Computed values

crystal	system	functional	remark	activation barrier from the separately adsorbed reactants [eV]
Zn(C₂H₅)* + MoOF₄* → Zn(C₂H₅)F* + MoOF₃* on Mo(110)	-	optB88-vdW//rev-vdW-DF2	the same calculation in rev-vdW-DF2 missed its lab check; only an estimate, as no saddle converged	0.97
reaction Ru(acac)3* + O* → Ru(acac)2* + CH3C(O)2CHC(CH3)O* on Ru(10-11)	acac: acetylacetonate	RPBE//rev-vdW-DF2	close to its periodic image, so may depend on the cell's size; the barrier may be far too high, as the path may not begin at the reactant's lowest pose; only an estimate, as no saddle converged	2.28
reaction Rh(CH2CHCHCH2)(Cp)* + H* → Rh(CH2CHCHCH2)* + CpH* on Rh(111)	-	r²SCAN+rVV10//rev-vdW-DF2	the same calculation in rev-vdW-DF2 missed its lab check; the saddle is only one stage's, and another may be higher; a lower path, on which other bonds change too, may exist; DFT didn't follow the whole path; the slab's lower magnetic state isn't used	1.68